Relaxed structures from a DFT study of interstitial Si at the C core of the Lomer edge dislocation in SiC (F-43m)

They can include metastable forms and reference structures, such as a clean host or a free molecule. Learned potentials proposed many of the starting structures, and made any amorphous part.

The defect in the dipole's cell (C280Si281), relaxed in r2SCAN:
561
Lattice="15.3561 -15.482 -1.5404 15.3562 15.482 1.5401 0 0 12.3218" pbc="T T T"
Si 15.392 -13.786 0.01
C 17.02 -12.707 0.003
C 14.008 -12.593 0.023
Si 15.756 -9.394 0.004
Si 18.827 -9.446 0.001
Si 12.737 -9.332 0.002
Si 9.728 -9.229 -0.001
C 20.416 -8.364 0.001
C 14.271 -8.277 0.001
C 17.309 -8.309 0.001
C 8.187 -8.217 -0.001
C 11.265 -8.226 0
Si 6.654 -5.177 0
Si 9.719 -5.177 0
Si 12.715 -5.087 0
Si 15.691 -5.005 0
Si 18.749 -4.977 0
Si 21.836 -4.982 0
Si 25.065 -4.867 0
C 8.187 -4.187 0
C 5.19 -4.069 0
C 11.183 -4.07 0
C 14.132 -3.916 0
C 17.155 -3.873 0
C 23.325 -3.873 0
C 20.228 -3.823 0
C 26.766 -3.757 0
Si 24.37 -1.359 -0.003
Si 7.052 -1.046 0
Si 9.34 -1.046 0
Si 4.225 -0.675 0
Si 12.177 -0.677 0
Si 1.224 -0.567 0
Si 15.207 -0.582 0
Si 18.277 -0.521 0
Si 28.943 -0.465 0
Si 21.408 -0.401 0
Si 26.179 -0.063 0.001
C 25.817 -1.181 1.4
C 15.126 -14.883 1.54
Si 17.15 -11.62 1.547
C 18.772 -10.558 1.544
C 12.684 -10.384 1.543
Si 8.186 -7.204 1.54
Si 11.263 -7.205 1.541
Si 14.272 -7.21 1.542
Si 17.304 -7.204 1.544
Si 23.518 -7.202 1.543
C 6.644 -6.193 1.541
C 9.728 -6.193 1.541
C 12.763 -6.133 1.541
C 15.764 -6.095 1.542
C 18.83 -6.094 1.545
Si 8.191 -3.184 1.541
Si 5.269 -3.026 1.541
Si 11.113 -3.027 1.541
Si 14.005 -2.829 1.54
Si 17.018 -2.77 1.54
Si 20.085 -2.699 1.545
Si 23.093 -2.66 1.468
Si 26.991 -2.6 1.509
C 6.783 -2.054 1.541
C 9.601 -2.055 1.541
C 3.965 -1.757 1.54
C 12.422 -1.76 1.54
C 15.413 -1.671 1.54
C 18.45 -1.616 1.539
C 28.681 -1.572 1.532
Si 6.264 1.442 1.541
Si 10.131 1.44 1.541
Si 3.096 1.611 1.543
Si 13.308 1.603 1.541
Si 16.39 1.664 1.542
Si 19.411 1.749 1.543
Si 22.262 2.038 1.542
C 8.194 2.416 1.541
C 4.81 2.663 1.541
C 11.583 2.663 1.541
C 14.744 2.762 1.541
C 17.798 2.824 1.541
C 20.706 3.012 1.537
C 26.41 3.026 1.541
C 23.559 3.272 1.526
Si 6.619 5.952 1.541
Si 9.748 5.961 1.541
Si 12.896 6.052 1.541
Si 15.98 6.084 1.54
Si 18.996 6.145 1.54
Si 22.005 6.249 1.538
C 8.178 7.12 1.541
C 11.292 7.148 1.54
C 14.416 7.183 1.54
C 17.459 7.206 1.54
C 20.466 7.254 1.539
Si 19.011 10.397 1.54
Si 12.92 10.548 1.541
Si 16.02 10.488 1.54
C 14.553 11.629 1.54
C 17.592 11.57 1.54
Si 14.116 -11.535 1.56
C 15.691 -10.474 1.551
Si 20.399 -7.231 1.553
C 21.924 -6.082 1.558
C 21.507 -1.513 1.551
Si 27.789 1.855 1.592
Si 24.855 2.039 1.556
Si 25.659 -0.315 3.048
Si 15.348 -13.806 3.085
C 16.994 -12.717 3.083
C 13.95 -12.635 3.089
Si 15.755 -9.392 3.087
Si 18.827 -9.446 3.088
Si 12.735 -9.33 3.083
Si 9.724 -9.231 3.081
C 20.417 -8.365 3.091
C 14.271 -8.275 3.083
C 17.31 -8.307 3.086
C 8.185 -8.218 3.08
C 11.262 -8.226 3.081
Si 6.653 -5.176 3.081
Si 9.72 -5.176 3.081
Si 12.72 -5.086 3.081
Si 15.705 -5.001 3.082
Si 18.779 -4.968 3.086
Si 21.912 -4.897 3.081
Si 25.104 -4.831 3.053
C 8.187 -4.187 3.081
C 5.188 -4.069 3.081
C 11.186 -4.07 3.081
C 14.141 -3.915 3.081
C 17.177 -3.87 3.081
C 20.277 -3.811 3.085
C 23.469 -3.685 3.068
C 26.765 -3.743 3.052
Si 7.046 -1.045 3.081
Si 9.338 -1.045 3.081
Si 4.205 -0.676 3.081
Si 12.182 -0.678 3.081
Si 1.173 -0.572 3.081
Si 15.219 -0.584 3.081
Si 18.306 -0.521 3.081
Si 28.81 -0.488 3.083
Si 21.477 -0.386 3.082
C 5.92 0.381 3.08
C 10.468 0.379 3.081
C 2.836 0.524 3.081
C 13.556 0.518 3.081
C 16.633 0.577 3.082
C 19.723 0.664 3.081
C 27.422 0.723 3.095
C 22.723 1.014 3.071
C 24.38 1.036 3.08
Si 8.192 3.588 3.082
Si 4.924 3.768 3.083
Si 11.46 3.771 3.081
Si 14.595 3.856 3.082
Si 17.647 3.911 3.082
Si 20.61 4.072 3.078
Si 26.486 4.086 3.085
Si 23.549 4.251 3.074
C 6.603 4.792 3.083
C 9.776 4.797 3.082
C 12.962 4.932 3.081
C 16.06 4.992 3.081
C 19.056 5.088 3.079
C 22.019 5.236 3.075
C 25.073 5.244 3.077
Si 11.288 8.301 3.079
Si 14.407 8.296 3.08
Si 17.451 8.276 3.081
Si 20.464 8.276 3.081
C 18.963 9.35 3.081
C 12.868 9.421 3.079
C 15.955 9.395 3.081
C 9.723 9.468 3.078
Si 14.726 12.733 3.08
Si 17.736 12.657 3.081
C 16.34 13.825 3.078
C 15.094 -14.897 4.621
Si 14.097 -11.552 4.621
Si 17.14 -11.626 4.622
C 18.767 -10.562 4.623
C 15.679 -10.484 4.622
C 12.679 -10.384 4.621
Si 8.185 -7.204 4.621
Si 11.264 -7.204 4.621
Si 14.277 -7.206 4.622
Si 17.316 -7.197 4.623
Si 20.422 -7.208 4.625
Si 23.538 -7.186 4.618
C 6.643 -6.193 4.621
C 9.728 -6.192 4.621
C 12.766 -6.132 4.621
C 15.773 -6.092 4.622
C 18.848 -6.084 4.625
C 21.968 -6.037 4.626
Si 8.189 -3.183 4.621
Si 5.259 -3.025 4.621
Si 11.118 -3.025 4.621
Si 14.024 -2.829 4.621
Si 17.07 -2.767 4.62
Si 20.222 -2.68 4.619
Si 26.851 -2.649 4.609
Si 23.523 -2.522 4.598
C 6.776 -2.054 4.621
C 9.602 -2.054 4.621
C 3.946 -1.76 4.62
C 12.434 -1.762 4.621
C 15.443 -1.674 4.62
C 18.529 -1.618 4.619
C 28.561 -1.596 4.615
C 21.735 -1.49 4.617
C 25.347 -1.465 4.585
Si 6.253 1.439 4.622
Si 10.132 1.44 4.622
Si 3.074 1.605 4.623
Si 13.311 1.602 4.622
Si 16.396 1.662 4.622
Si 19.419 1.747 4.622
Si 27.694 1.776 4.634
Si 22.256 2.049 4.616
Si 24.843 2.059 4.621
C 8.193 2.416 4.622
C 4.799 2.66 4.622
C 11.585 2.662 4.622
C 14.747 2.761 4.622
C 17.801 2.824 4.622
C 20.701 3.019 4.618
C 26.395 3.033 4.622
C 23.545 3.289 4.615
Si 6.621 5.953 4.625
Si 9.749 5.962 4.622
Si 12.896 6.054 4.621
Si 15.979 6.085 4.621
Si 18.996 6.144 4.621
Si 22.005 6.245 4.619
C 8.182 7.123 4.624
C 11.293 7.15 4.62
C 14.416 7.184 4.621
C 17.459 7.206 4.621
C 20.466 7.252 4.62
Si 19.008 10.398 4.622
Si 16.016 10.49 4.622
Si 12.918 10.557 4.612
C 14.544 11.63 4.618
C 17.587 11.571 4.621
Si 15.348 -13.807 6.157
C 16.994 -12.719 6.159
C 13.95 -12.635 6.153
Si 15.757 -9.391 6.156
Si 18.832 -9.442 6.159
Si 12.736 -9.329 6.159
Si 9.725 -9.231 6.162
C 20.427 -8.355 6.16
C 14.273 -8.275 6.16
C 17.314 -8.306 6.158
C 8.185 -8.218 6.162
C 11.263 -8.226 6.161
Si 6.652 -5.175 6.161
Si 9.722 -5.175 6.161
Si 12.725 -5.084 6.161
Si 15.716 -4.998 6.161
Si 18.803 -4.956 6.161
Si 21.954 -4.871 6.161
Si 25.12 -4.847 6.161
C 8.187 -4.186 6.161
C 5.185 -4.068 6.161
C 11.19 -4.069 6.161
C 14.15 -3.915 6.161
C 17.196 -3.868 6.161
C 20.317 -3.796 6.161
C 26.76 -3.768 6.161
C 23.538 -3.666 6.161
Si 7.043 -1.045 6.161
Si 9.337 -1.044 6.161
Si 4.194 -0.678 6.161
Si 12.186 -0.679 6.161
Si 1.149 -0.578 6.161
Si 15.231 -0.586 6.161
Si 18.331 -0.523 6.161
Si 28.76 -0.508 6.161
Si 21.529 -0.381 6.161
Si 25.558 -0.369 6.161
C 5.912 0.378 6.161
C 10.47 0.378 6.161
C 2.821 0.519 6.161
C 13.562 0.516 6.161
C 16.644 0.574 6.161
C 19.741 0.661 6.161
C 27.356 0.681 6.161
C 22.726 1.04 6.161
C 24.367 1.048 6.161
Si 8.192 3.588 6.162
Si 4.92 3.766 6.162
Si 11.46 3.771 6.162
Si 14.595 3.856 6.161
Si 17.646 3.912 6.161
Si 20.608 4.072 6.161
Si 26.482 4.086 6.161
Si 23.543 4.254 6.161
C 6.603 4.791 6.163
C 9.777 4.798 6.162
C 12.962 4.934 6.162
C 16.059 4.993 6.162
C 19.055 5.088 6.161
C 22.015 5.24 6.161
C 25.07 5.245 6.161
Si 11.29 8.308 6.156
Si 14.406 8.3 6.159
Si 17.449 8.277 6.162
Si 20.464 8.275 6.161
C 18.962 9.349 6.162
C 12.867 9.429 6.157
C 15.953 9.397 6.162
C 9.736 9.487 6.15
Si 14.658 12.731 6.159
Si 17.708 12.659 6.16
C 16.292 13.818 6.159
C 15.125 -14.883 7.702
Si 17.15 -11.622 7.694
Si 14.117 -11.535 7.681
C 18.773 -10.56 7.696
C 15.691 -10.475 7.691
C 12.685 -10.385 7.699
Si 8.186 -7.203 7.701
Si 11.266 -7.204 7.701
Si 14.278 -7.208 7.7
Si 17.315 -7.2 7.697
Si 20.422 -7.209 7.696
Si 23.538 -7.186 7.703
C 6.643 -6.192 7.701
C 9.729 -6.192 7.701
C 12.767 -6.133 7.7
C 15.773 -6.093 7.7
C 18.848 -6.086 7.696
C 21.967 -6.038 7.695
Si 8.189 -3.182 7.701
Si 5.259 -3.025 7.701
Si 11.118 -3.025 7.701
Si 14.024 -2.829 7.701
Si 17.07 -2.767 7.702
Si 20.221 -2.68 7.703
Si 26.851 -2.649 7.713
Si 23.523 -2.523 7.724
C 6.776 -2.054 7.701
C 9.602 -2.054 7.701
C 3.946 -1.76 7.702
C 12.434 -1.762 7.701
C 15.443 -1.674 7.702
C 18.529 -1.618 7.703
C 28.56 -1.597 7.707
C 21.735 -1.49 7.704
C 25.347 -1.465 7.738
Si 6.253 1.438 7.7
Si 10.133 1.439 7.701
Si 3.074 1.604 7.7
Si 13.311 1.602 7.701
Si 16.396 1.662 7.7
Si 19.419 1.747 7.7
Si 27.694 1.776 7.688
Si 22.256 2.048 7.706
Si 24.843 2.059 7.7
C 8.194 2.415 7.701
C 4.799 2.659 7.7
C 11.585 2.662 7.701
C 14.747 2.761 7.701
C 17.801 2.824 7.7
C 20.701 3.019 7.704
C 26.395 3.033 7.7
C 23.545 3.288 7.707
Si 6.627 5.958 7.7
Si 9.752 5.966 7.701
Si 12.895 6.057 7.701
Si 15.978 6.086 7.701
Si 18.995 6.145 7.702
Si 22.005 6.246 7.703
C 8.188 7.131 7.701
C 11.293 7.157 7.701
C 14.414 7.188 7.701
C 17.459 7.207 7.702
C 20.466 7.252 7.703
Si 19.005 10.4 7.701
Si 16.01 10.493 7.701
Si 12.917 10.552 7.701
C 14.533 11.63 7.701
C 17.581 11.572 7.701
Si 15.391 -13.787 9.231
C 17.02 -12.707 9.238
C 14.008 -12.594 9.219
Si 15.757 -9.394 9.236
Si 18.829 -9.446 9.234
Si 12.738 -9.332 9.239
Si 9.728 -9.229 9.242
C 20.418 -8.365 9.231
C 14.273 -8.276 9.24
C 17.311 -8.309 9.237
C 8.187 -8.217 9.242
C 11.266 -8.226 9.241
Si 6.653 -5.176 9.241
Si 9.721 -5.176 9.241
Si 12.72 -5.086 9.241
Si 15.705 -5.002 9.24
Si 18.779 -4.969 9.236
Si 21.911 -4.898 9.24
C 8.188 -4.187 9.241
C 5.188 -4.069 9.241
C 11.187 -4.07 9.241
C 14.142 -3.916 9.241
C 17.177 -3.871 9.241
C 20.277 -3.812 9.236
Si 7.046 -1.046 9.241
Si 9.338 -1.045 9.241
Si 4.205 -0.676 9.241
Si 12.182 -0.678 9.241
Si 1.173 -0.572 9.242
Si 15.219 -0.584 9.241
Si 18.306 -0.521 9.241
Si 28.81 -0.489 9.239
Si 21.477 -0.386 9.24
C 5.92 0.38 9.241
C 10.468 0.379 9.241
C 2.836 0.524 9.242
C 13.556 0.518 9.241
C 16.633 0.577 9.24
C 19.722 0.664 9.24
C 27.422 0.722 9.227
C 24.38 1.035 9.242
Si 8.194 3.589 9.24
Si 4.925 3.768 9.238
Si 11.46 3.772 9.241
Si 14.595 3.857 9.24
Si 17.646 3.912 9.24
Si 20.609 4.072 9.243
Si 26.486 4.086 9.237
Si 23.549 4.251 9.248
C 6.606 4.792 9.239
C 9.778 4.798 9.24
C 12.962 4.934 9.241
C 16.059 4.992 9.241
C 19.056 5.087 9.243
C 22.019 5.236 9.247
C 25.073 5.244 9.244
Si 11.29 8.308 9.246
Si 14.405 8.3 9.243
Si 17.449 8.277 9.241
Si 20.463 8.277 9.241
C 12.867 9.429 9.246
C 15.953 9.398 9.241
C 18.962 9.351 9.241
Si 14.658 12.731 9.243
Si 17.708 12.659 9.242
C 16.292 13.818 9.243
Si 25.104 -4.831 9.269
C 23.468 -3.687 9.253
C 26.764 -3.743 9.27
Si 25.659 -0.315 9.274
C 22.723 1.014 9.25
C 9.736 9.486 9.252
Si 27.788 1.854 10.73
C 15.198 -14.862 10.782
Si 17.156 -11.619 10.781
Si 14.121 -11.535 10.781
C 18.776 -10.557 10.78
C 15.694 -10.476 10.781
C 12.688 -10.386 10.781
Si 8.186 -7.202 10.781
Si 11.264 -7.205 10.781
Si 14.273 -7.21 10.781
Si 17.304 -7.205 10.779
Si 20.399 -7.232 10.769
Si 23.518 -7.202 10.779
C 6.644 -6.192 10.781
C 9.729 -6.193 10.781
C 12.764 -6.134 10.781
C 15.764 -6.096 10.78
C 18.83 -6.094 10.777
C 21.924 -6.083 10.763
Si 8.191 -3.184 10.781
Si 5.269 -3.026 10.782
Si 11.113 -3.027 10.781
Si 14.005 -2.83 10.782
Si 17.018 -2.77 10.782
Si 20.084 -2.7 10.776
Si 26.992 -2.6 10.813
C 6.783 -2.054 10.782
C 9.601 -2.055 10.781
C 3.965 -1.757 10.782
C 12.422 -1.76 10.782
C 15.413 -1.671 10.782
C 18.45 -1.616 10.782
C 28.681 -1.573 10.789
C 21.506 -1.513 10.771
Si 6.264 1.441 10.78
Si 10.131 1.44 10.781
Si 3.096 1.61 10.779
Si 13.308 1.603 10.781
Si 16.39 1.664 10.78
Si 19.411 1.749 10.779
Si 22.262 2.038 10.78
Si 24.855 2.039 10.766
C 8.195 2.416 10.781
C 4.811 2.663 10.78
C 11.584 2.663 10.781
C 14.744 2.762 10.781
C 17.798 2.824 10.781
C 20.706 3.012 10.785
C 26.41 3.026 10.781
C 23.559 3.272 10.796
Si 6.622 5.953 10.778
Si 9.75 5.962 10.781
Si 12.896 6.053 10.782
Si 15.979 6.085 10.781
Si 18.996 6.145 10.782
Si 22.005 6.249 10.783
C 8.183 7.123 10.779
C 11.294 7.15 10.783
C 14.416 7.184 10.782
C 17.459 7.206 10.781
C 20.466 7.254 10.782
Si 19.008 10.398 10.781
Si 16.015 10.49 10.781
Si 12.918 10.557 10.791
C 14.544 11.63 10.785
C 17.587 11.571 10.782
Si 23.092 -2.661 10.851
C 25.819 -1.18 10.924
C 5.932 0.383 12.322
C 10.466 0.38 12.322
C 2.865 0.53 12.322
C 13.55 0.519 12.322
C 16.62 0.579 12.322
C 19.698 0.665 12.322
C 27.687 0.896 12.322
C 22.691 0.994 12.322
C 24.428 0.951 12.322
Si 8.193 3.588 12.322
Si 4.928 3.769 12.321
Si 11.46 3.771 12.322
Si 14.595 3.856 12.322
Si 17.647 3.912 12.322
Si 20.612 4.072 12.322
Si 26.492 4.084 12.322
Si 23.551 4.256 12.322
C 6.605 4.792 12.321
C 9.777 4.797 12.322
C 12.962 4.932 12.322
C 16.06 4.991 12.322
C 19.057 5.087 12.322
C 22.02 5.238 12.322
C 25.078 5.243 12.321
Si 11.288 8.301 12.323
Si 14.407 8.296 12.322
Si 17.45 8.276 12.321
Si 20.464 8.277 12.321
C 12.868 9.421 12.324
C 15.955 9.395 12.321
C 18.963 9.35 12.321
C 9.723 9.467 12.324
Si 14.726 12.733 12.323
Si 17.736 12.657 12.322
C 16.34 13.825 12.325
